First-principles data

compound	space group	system	theory	remark	result
Ge	Fd-3m	Ge-site Sn impurity at the 30-degree Shockley partial dislocation, Burgers vector 1/6⟨112⟩, line along ⟨110⟩, glide plane (111), core structure: glide set, with its core atoms paired along the line, one defect per 16.1 Å of line	HSE06 on r²SCAN geometries	the same calculation in r2SCAN missed its lab check in Si; an electronic state is unsure	binding energy to the dislocation (positive if they attract, Fermi level 0.11 eV above the valence band) 0.24 eV; binding energy to the dislocation (positive if they attract, Fermi level 0.61 eV above the valence band) 0.24 eV
Cu	Fm-3m	W solute substituting for Cu at the edge dislocation with Burgers vector 1/2⟨110⟩, 1/2⟨110⟩(111) slip system, dislocation line along ⟨112⟩, one defect every 8.7 Å along the dislocation	GGA-PBEsol	the same calculation in r2SCAN missed its lab check	binding energy to the dislocation (positive if they attract) 0.18 eV
Si	Fd-3m	Si-site Sb impurity at the 90-degree Shockley partial dislocation, Burgers vector 1/6⟨112⟩, line along ⟨110⟩, glide plane (111), core structure: glide set, with the double-period reconstruction, one defect per 15.4 Å of line	r²SCAN	this method missed its lab check	binding energy to the dislocation (positive if they attract, charge +1) 0.30 eV
GaN	P63mc	Ga-site Sn at a c-type TSD, [0001] Burgers vector, [0001] line, energetically preferred core among those found, defect–defect distance along the line 10.4 Å	r²SCAN	this method missed its lab check in Si	binding energy to the dislocation (positive if they attract, charge +1) 0.60 eV